Simulation summary

Co on C's site in C in Fd-3m (charge -2, spin 3/2, about Td symmetry, nucleus: C with 4 C at 1.52 to 1.54 Å, 5.06 Å from the atom with the most spin, mean of 12 alike) was studied in DFT-HSE06, where its ¹³C hyperfine tensor eigenvalue with the smallest absolute value equals 0.47 MHz, its A(¹³C) principal value (second largest in magnitude) equals 0.56 MHz, its A(¹³C) principal value (largest in magnitude) equals 1.20 MHz and its core contribution to A$_{iso}$(¹³C) equals -0.12 MHz.